- amorphous phase of In-Ga-Zn-O with 1:4:1 cation stoichiometry, O atom (bonded to 3 Ga; 2.89 Å from the defect) at an O vacancy holding two H (charge +2; as one H on metal and a hydroxyl; the missing O was bonded to 2 Ga and 1 Zn; nearest metals Ga at 1.8 Å, Ga at 1.9 Å, Zn at 2.6 Å, Ga at 2.9 Å and Ga at 3.7 Å): r²SCAN (remark: such values missed their lab check; a learned potential made the glass) ¹⁷O quadrupole coupling C_Q (eQV_zz/h) 6.26 MHz, EFG tensor asymmetry 0.03
- rhombohedral LaAlO3 [R-3c], Ca_La, global-minimum configuration found for each charge state: HSEsol (remark: rough, as the host's stress is far from linear; not checked against measurements) ΔV_rel (q = -1, E_F = E_V) -1.9 Å3, relaxation volume (charge state -1, electron reservoir at the CBM) -0.1 Å3, linear strain dependence of the formation energy under in-plane biaxial tension on (001), defect charge -1, Fermi level pinned at the valence band edge 43 meV/%, strain sensitivity of the charged-state formation energy at the VBM, q = -1, uniaxial tensile stress along [100], signed per unit tensile strain 8 meV/%
- first intermediate in the aqueous cleavage of the Si-O bond of Si(OH)3-OH by water (helped by F⁻), 3 further explicit waters, etchant at 1 mol/L, associative path; at this point: adduct: B3LYP-D4/C-PCM distance between the central Si and the leaving O 1.690 angstrom
- gas-phase protonolysis TS for Ta(OH)Br4 + H2O → Ta(OH)2Br3 + HBr, on the S = 0 spin surface: ωB97X-D3(BJ) bond-forming H···Br distance 1.53 angstrom, forming-bond H-Br Mayer BO 0.73
- HF attack on a Ge(OH)3-SiH3 cluster representing SiGe with Ge–Si bond rupture in aqueous medium, 3 additional explicit water molecules, 1 M etchant, associative mechanism: ωB97M-V/C-PCM//B3LYP-D4 (remark: this method missed its lab check) ΔG of the reactant complex vs. separated reactants (25 °C) 14.5 kJ mol⁻¹
- thermal ALD of Ni on Ni(111) from Ni(tmeda)Cl2, then O2, then H2, doses: 10 Pa for 2 s then 100 Pa for 10 s then 100 Pa for 10 s, with 5 s purges, tmeda: tetramethylethylenediamine: a mean-field microkinetic model on RPBE//rev-vdW-DF2 (worse than guessing on published processes) (remark: this model missed its lab check; the model has no sink for the precursor's carbon, so any that stays limits growth; no sign that the precursor is stable; the precursor may be bound too weakly, as this method favours another spin) ALD process window, max. temperature (50–400 °C scanned) 325 °C
- single Rh adatom on hydroxylated monoclinic HfO2(-111), with 2.3 terminal OH and 2.3 bridging OH per nm², adsorbed without reacting with the surface: rev-vdW-DF2 (remark: the same calculation in r2SCAN+rVV10 missed its lab check; may include a change of the surface itself) energy required to remove the adatom from the surface to vacuum as a free atom 3.05 eV
- Si-terminated NbSi2(10-12) with 13.7 Si per nm² preadsorbed plus adsorbed atomic Cl, surface cell area 1.53 nm²: RPBE//rev-vdW-DF2 (remark: the same calculation in rev-vdW-DF2 missed its lab check on clean surfaces; the surface itself rearranges; the layer has a lower arrangement that the search missed) adsorption energy, with more negative values meaning stronger binding -3.37 eV, adsorption energy penalty vs. the clean surface (positive = weaker binding) -0.14 eV
- non-crystalline Ga-Zn oxide of metal composition Ga:Zn = 1:5, Zn atom (neighbours O at 1.91, 1.97, 2.02 and 2.16 Å; nearest metal Zn at 2.77 Å), sample 3, generated by quenching, no defect introduced: HSE06 ΔSCF on r2SCAN geometries (remark: not checked against measurements; a learned potential made the glass) Zn 2p core-level binding energy shift relative to the Zn average in the defect-free film -0.29 eV
- reaction Al(hfac)Cl* → Al(hfac)* + Cl* on Al/Cu-terminated θ-CuAl2(101), hfac: hexafluoroacetylacetonate: RPBE//rev-vdW-DF2 E_a from the adsorbed reactant 0.48 eV
- non-crystalline In-Ga oxide of metal composition In:Ga = 1:2, Ga atom (bonded to 5 O at 1.86 to 2.06 Å) (the lower in coupling of 2 such), sample 8, generated by quenching, no defect introduced: r²SCAN (remark: such values missed their lab check; a learned potential made the glass) ⁷¹Ga QCC (C_Q) -14.6 MHz, EFG tensor asymmetry 0.40
- rutile SnO2 [P42/mnm], Cr on Sn's site, charge 0, spin 1, about D2h symmetry, nucleus: O with 1 Cr at 1.96 Å and 2 Sn at 2.08 Å, 1.96 Å from the atom with the most spin, mean of 4 alike: HSE06 isotropic hyperfine interaction with the oxygen-17 nucleus 2.52 MHz, axial component of the ¹⁷O hyperfine tensor, (A∥ − A_iso)/2 1.83 MHz, ¹⁷O C_Q 5.99 MHz, asymmetry parameter of the electric-field-gradient (EFG) tensor 0.15, atomic spin population (Voronoi partitioning) 0.000 electrons, net s-electron spin within the atom's projector augmented-wave sphere -0.001 electrons
- 6-cation-layer rutile (P42/mnm) TiO2(110) slab in vacuum, (2×1) surface supercell, unpassivated, 1 Ba_Ti + 1 V_O per 38 Å², dopants in the central layers: one-shot HSE06 on r2SCAN+rVV10 orbitals and geometries (remark: not checked against measurements; the k-mesh can miss a band edge) ionisation potential referenced to the higher of the two faces' vacuum levels 8.46 eV, ionization potential (IP) at the face with the lower vacuum level 7.80 eV
- an O vacancy in amorphous In-Sn oxide (In:Sn = 5:1), Fermi level at the conduction band minimum, against ½O2: HISS (remark: a learned potential made the glass; not checked against measurements) σ(E_f) over sites, q = +2 0.74 eV
- NH2/OH/NH-terminated a-Si2N2O (1.7, 3.4 and 3.4 groups/nm², respectively), etch step (*N)(*O)2Si(NH2) + HF(g) + HF(g) → (*N)(*O)SiF(NH2) + *OH + HF(g) (HF breaking the Si-O back bond, with a second HF as the proton's relay), Si site with initial bond lengths Si-O 1.63, 1.64 Å and Si-N 1.71, 1.72 Å, breaking the 1.63 Å bond, 1.18 nm² cell: transition-state theory on r2SCAN+rVV10 (remark: this method missed its lab check on barriers; a higher saddle may lie on the way; its edge-sharing tetrahedra may be unusually reactive; one patch of a glass that a learned potential made; one site of one small amorphous model; the products lie above the transition state; the surface is metastable, as it has a lower form) common logarithm of the rate coefficient in s⁻¹ for crossing the barrier from the adsorbed state at 25 °C -8.6, common logarithm of the rate coefficient in s⁻¹ for crossing the barrier from the adsorbed state at 250 °C 0.4, common logarithm of the rate coefficient in s⁻¹ for crossing the barrier from the adsorbed state at 600 °C 5.3
- the gas-phase abstraction Rh(EtCp)(CO)2 + O → Rh(cyclo[C(CHCH3)CHCHCHCH])(CO)2 + OH: ωB97M-V//ωB97X-D3(BJ) Eckart tunnelling correction κ for the highest-energy TS at 100 °C 1, Eckart tunnelling correction κ for the highest-energy TS at 200 °C 1, Eckart tunnelling correction κ for the highest-energy TS at 300 °C 1, Eckart tunnelling correction κ for the highest-energy TS at 400 °C 1
- Sc2O3 glass, one triplet O2 molecule, static geometry at the minimum-energy site of one simulation cell, centre 1.09 Å from the closest atom of the guest-free glass, closest contact O···Sc = 2.15 Å: r2SCAN+rVV10 (remark: a learned potential made the glass; bonds of the glass change; the search can miss sites where the gas takes an electron or reacts; the gas is partly an ion, which semilocal DFT favours; some of the gas's spin passes to the glass) maximum guest harmonic frequency in the frozen-host approximation 1140 cm⁻¹, 2nd highest harmonic frequency of the guest (host atoms fixed) 390 cm⁻¹, 3rd highest harmonic eigenfrequency of the guest with the glass immobilised 260 cm⁻¹, 4th highest harmonic vibrational wavenumber of the guest in the rigid glass 240 cm⁻¹, 5th highest harmonic vibrational wavenumber of the guest in the rigid glass 230 cm⁻¹, 6th highest harmonic vibrational wavenumber of the guest in the rigid glass 170 cm⁻¹
- β-Si3N4 (0001) with surface densities of 6.0 nm⁻² for NH2 and 6.0 nm⁻² for NH, surface N atom (bonded to H and Si, and to Sb of the adsorbate; accepting an H bond from N, donating an H bond to N; level with the adsorbate-free surface's top heavy atom) beside the adsorbed product of the step N-H* + Sb(NMe2)3 → N-Sb(NMe2)2* + HNMe2, coverage = 0.67/nm2: HSE06 ΔSCF on r2SCAN+rVV10 geometries (remark: its lab check passed, but had no case like this; the product may have lower forms; less sure, as electrons probably drifted into a level that the hole pulls down) N 1s core-level binding energy (CLBE, from the surface's pre-adsorption vacuum level, aligned to one measured peak) 401.06 eV, N 1s binding energy shift relative to the substrate peak 0.62 eV
- reaction Al(C2H5)3* → Al(C2H5)2* + C2H5* on Al-terminated γ-TiAl(110) precovered with 6.6 C2H5 per nm², surface cell area 1.37 nm²: harmonic transition-state theory on rev-vdW-DF2 (remark: this method missed its lab check on clean surfaces' barriers; the surface itself rearranges; an adsorbed state may be short-lived; the barrier may be too high, as the path starts above the reactants' lowest state; the saddle has no imaginary mode on a rigid slab; the layer rearranges into a higher form than its reference, and a lower one may exist; may include a further rebuilding of the surface; may be too fast, as any rise to the separated fragments isn't counted) log10(k_1/s⁻¹), forward step, T = 200 °C -24.0, log10(k_1/s⁻¹), forward step, T = 300 °C -18.3, log10(k_1/s⁻¹), forward step, T = 400 °C -14.2
- protolytic elimination of HCl from SiCl(CH3)3 + PH3 to form CH3Si(CH3)2PH2 in the gas phase: CCSD(T)//ωB97X-D3(BJ) (remark: the same calculation in ωB97M-V missed its lab check on activation energies) 298 K enthalpy of the transition structure for elementary step 1 of 2 on the singlet PES relative to infinitely separated reactants 139.8 kJ mol⁻¹
- an extra Y atom in amorphous TaC, relaxed from the largest voids, mean over sites: r²SCAN (remark: this method missed its lab check; a learned potential made the glass; the glass settled further at some sites; other atoms move most in some hops; single hops understate the barrier to diffusion) lowest single-hop migration barrier 2.61 eV
- oxygen-vacancy–nitrogen complex near the amorphous SiO2/amorphous InGaZnO4 interface (model no. 2), 0.5 Å from interface 2 on the amorphous SiO2 side: TASK (remark: one site in one model; shallow levels aren't counted; includes a wider rearrangement of the stack) energetically favored charge state with the Fermi level at the top of the valence band of amorphous InGaZnO4 4 e
- non-crystalline In-Ga oxide of metal composition In:Ga = 2:1, In atom (neighbours O at 2.14, 2.14, 2.15, 2.17, 2.21 and 2.44 Å; nearest metal Ga at 3.18 Å; 2.62 Å from the defect) at interstitial H (charge +1; as a hydroxyl; nearest metals In at 2.5 Å, In at 2.6 Å, In at 2.8 Å, Ga at 2.8 Å and In at 3.1 Å): r2SCAN ΔSCF (remark: not checked against measurements; a learned potential made the glass; without the cell's charged background, about 0.2 eV higher per unit of positive charge) In 3d core-level binding energy shift relative to the In average in the defect-free film -0.01 eV
- reaction Ru(dmbd)(CO)3* → Ru(CH3C(CH)C(CH2)CH3)(CO)3* + H* on Ru(10-15) precovered with 11.8 H per nm², 1.69 nm² cell, dmbd: 2,3-dimethylbutadiene: r2SCAN+rVV10//rev-vdW-DF2 (remark: the same calculation in rev-vdW-DF2 missed its lab check on clean surfaces' barriers; an adsorbed state may be short-lived; it may split as it lands) E_a from the adsorbed reactant 0.88 eV